Simulation summary

* GaMe3 adsorbed on bare amorphous Al2O3, coverage 0.90 per nm², intact: r2SCAN+rVV10 (remark: partly dissociated, with a bond stretched by over 18%; one small patch, and a learned potential made the glass; at best metastable, as a reacted form is lower in r2SCAN+rVV10) d_min(C_ads-Al_surf) 2.03 angstrom, d_min(Ga_ads-O_surf) 1.91 angstrom, largest Δr(Ga–C) upon adsorption 0.476 angstrom
* CH3NC(CH2)NCH2 on the Al/Cu-terminated (101) facet of the θ phase of CuAl2: rev-vdW-DF2 d_min(C–Al), adsorbate C to surface Al 2.05 angstrom, d_min(N–Al), adsorbate N to surface Al 1.92 angstrom, d_min(N–Cu), adsorbate N to surface Cu 2.03 angstrom, length of the longest C-N bond within the adsorbed species 1.49 angstrom, adsorbate C–C bond length 1.43 angstrom
* CH3 on acac-precovered (2.5 nm⁻²) Al-terminated RuAl(100), 1.61 nm² cell, acac: acetylacetonate: rev-vdW-DF2 d_min(C–Al), adsorbate C to surface Al 2.02 angstrom, C–H bond distance in the adsorbate 1.10 angstrom
* CH3NCH2 adsorbed on aluminum-terminated Al3Ta(110) after deposition of 17.2 at./nm² of aluminum, 1.4 nm² cell: rev-vdW-DF2 (remark: the surface itself rearranges) d_min(C–Al), adsorbate C to surface Al 2.01 angstrom, d_min(N–Al), adsorbate N to surface Al 1.95 angstrom, length of the longest C-H bond within the adsorbed species 1.11 angstrom, length of the longest C-N bond within the adsorbed species 1.49 angstrom
* CHNH2/D0_23-ZrAl3(110) (Al-terminated): rev-vdW-DF2 d_min(C–Al), adsorbate C to surface Al 1.96 angstrom, d_min(C–Zr), adsorbate C to surface Zr 2.53 angstrom, d_min(N–Al), adsorbate N to surface Al 1.96 angstrom, C–H bond distance in the adsorbate 1.10 angstrom, C–N bond distance in the adsorbate 1.51 angstrom, N–H bond distance in the adsorbate 1.03 angstrom
* C2H6 adsorbed on bare AlN(10-10), coverage 1.08 per nm², intact: r2SCAN+rVV10 d_min(C_ads-Al_surf) 2.55 angstrom, largest Δr(C–H) upon adsorption 0.021 angstrom, largest Δd(C-C) on adsorption 0.003 angstrom
* cyclic fragment cyclo[CH2CH2CH2CHCH2CH2CHCH] adsorbed at the Al/Cu-terminated (001) facet of η2-CuAl, with b < c < a: rev-vdW-DF2 d_min(C–Al), adsorbate C to surface Al 2.04 angstrom, d_max(C-C) within the adsorbate 1.55 angstrom